MgBi2O4 (C2/m), As-for-O substitution (As_O) (next to 1 Bi and 2 Mg), 1 out of 16 by HSE06 hybrid DFT → unit cell dimension a 10.96 Å, b 3.455 Å, cell parameter along the c axis 6.771 Å, average distance from the dopant site to its 3 nearest neighbors 2.844 Å, volume change per atom 5.639 %
Cr3Si-type Mo3Al, Sn-for-Mo substitution (Sn_Mo), 1 out of 24 by r²SCAN+SOC → density of states N(E) averaged over approximately EF ± 0.4 eV 0.488 states/eV per atom
Sr3TaGa2O9 (P-3m1), neutral Sr vacancy (V_Sr) (site 1 of 2), 30-atom supercell by r2SCAN meta-GGA → density of states N(E) averaged over approximately EF ± 0.4 eV 0.609 states/eV per atom
In2Ga2P3As (Amm2), neutral Ga vacancy (V_Ga) (next to 4 P), pure-element reservoirs, 32-atom supercell by DFT (PBEsol) → formation enthalpy 4.14 eV
AgZn2GaO4 (I-42m), (100) facet, 7.2-Å-thick slab by r2SCAN meta-GGA → E_vac − E_CBM 5.82 eV
Sc3TaNb2C6 (C2/m) by PBEsol+DMFT → maximum PM-phase persistent d-shell moment 0.000 μ_B, maximum instantaneous local moment of a d shell 1.624 μ_B, quasiparticle mass renormalisation 1.010
BaCoNiP2 (I-4m2) by DFT (PBEsol) (remark: without LO-TO splitting) → highest Γ-point phonon frequency 363 1/cm
ZnWO4 (zinc tungstate) (P2/c), Ti-for-W substitution (Ti_W), 1 out of 4 by r2SCAN meta-GGA → unit cell dimension a 4.623 Å, b 5.711 Å, cell parameter along the c axis 4.952 Å, average distance from the dopant site to its 6 nearest neighbors 1.978 Å, volume change per atom -0.542 %
ZnMoO4 (zinc molybdate) (P21/c) by DFT (PBEsol) → calculated minimum vertical band gap 4.216 eV; vs measured: ZnMoO4 (wolframite, P2/c): band gap = 3.22 eV
Ti3Mo2Zn (P4/mmm), (101) facet, 12.0-Å-thick slab by rMS-RPBEl (remark: doubtful: it includes the strain energy of another functional's geometry) → surface energy σ 2.33 J/m²
Hf2TiPt2NiAl3 (Amm2) by HSE06 hybrid DFT → polycrystalline shear wave velocity 2.857 km s⁻¹, Debye temperature (elastic) 374.1 K
Tl2MnSnTe4 (I-42m), (100) facet, 4.2-Å-thick slab by DFT (PBEsol) (remark: not the ground state) → surface energy σ 0.23 J/m²
Y3BiTe2 (C2/m) by DFT (PBEsol) → density of states N(E) averaged over approximately EF ± 0.4 eV 0.479 states/eV per atom, Hill-averaged shear modulus GH 30.30 GPa, Hill-averaged Young's modulus 78.73 GPa, Hill-averaged Poisson ratio 0.299, isotropic aggregate VP 3.883 km s⁻¹, polycrystalline shear wave velocity 2.079 km s⁻¹
FePt2Ni9 (P4/mmm), Ga-for-Pt substitution (Ga_Pt), 1 out of 8 by r²SCAN+rVV10 (remark: doubtful: it includes the strain energy of another functional's geometry) → ΔE_sub -0.68 eV
Sr2FeO3F (I4mm), neutral O vacancy (next to 1 Fe), 28-atom cell, from the pure elements by HSE06 hybrid DFT → formation enthalpy 5.03 eV
Zn2SeTe (P3m1), Cl-for-Te substitution (Cl_Te) (site 3 of 4), 1 out of 12 by BEEF-vdW (remark: doubtful: it includes the strain energy of another functional's geometry) → ΔE_sub 0.31 eV
LaSc2Ga2 (I4/mmm), Ta-for-Sc substitution (Ta_Sc), 1 out of 10 by PET-OMat-S (machine-learned potential) → ΔE_sub 1.01 eV
CrB-type YGe (Cmcm), (100) facet, 6.4-Å-thick slab by r2SCAN meta-GGA → calculated band-gap energy 0.00 eV; vs measured: bulk YGe (Cmcm): band gap = 0 eV (metallic, no gap)
Rb2HOBr (P21/m), (010) facet, 4.4-Å-thick slab by HSE06 hybrid DFT → film thickness (nucleus to nucleus) 3.252 Å, smallest interatomic separation 0.957 Å
Ti4Ag3Au3 (Cmmm) by MACE-MPA-0 (machine-learned potential) → E_f -0.16 eV per atom
NiSnF6 (R-3), Pt substituting for Sn, 1 in 4 by r2SCAN meta-GGA → net μ_spin per cell 8 μ_B, largest local magnetic moment (spin contribution) 1.772 μ_B
Co3Ni (I4/mmm), (100) facet, 3.5-Å-thick slab by HSE06 hybrid DFT (remark: doubtful) → spin polarization near the Fermi level -28.36 %
YBiO2I2 (P4mm) by rVV10 → volume per atom 24.8 A^3/atom
Y2Cr2C3 (C2/m), (010) facet, 8.4-Å-thick slab by r2SCAN meta-GGA → WF 3.52 eV
Cr2CoB2 (P4/mbm), (101) facet, 6.5-Å-thick slab by DFT (PBEsol) (remark: doubtful) → calculated band-gap energy 0.00 eV
La2Pt4AlGe3 (P-4m2), neutral Pt antisite on the Ge site (Pt_Ge) (4-fold site), 30-atom supercell by HSE06 hybrid DFT → density of states N(E) averaged over approximately EF ± 0.4 eV 0.448 states/eV per atom
Zr2O, (010)-oriented slab, about 8 Å thick, with hafnium in place of the outermost zirconium by DFT-LDA → density of states N(E) averaged over approximately EF ± 0.2 eV 1.008 states/eV per atom
Ta5Pt (C2/m) by BEEF-vdW → density of states N(E) averaged over approximately EF ± 0.2 eV 0.674 states/eV per atom
CrPt4Cu3 (C2/m), Au-for-Cu substitution (Au_Cu) (next to 4 Cr and 8 Pt), 1 out of 12 by HSE06 hybrid DFT (remark: doubtful: it includes the strain energy of another functional's geometry) → ΔE_sub 0.61 eV
WMoS4, two-dimensional crystal by DFT-LDA → ionization energy 6.10 eV
Mg5Rh4Pt (P4/mmm), (110) facet, 6.6-Å-thick slab by DFT (PBEsol) → WF 4.45 eV
NiZn2Al6 (P31m), neutral Zn vacancy (V_Zn), 27-atom supercell by DFT (PBEsol) → density of states N(E) averaged over approximately EF ± 0.4 eV 0.375 states/eV per atom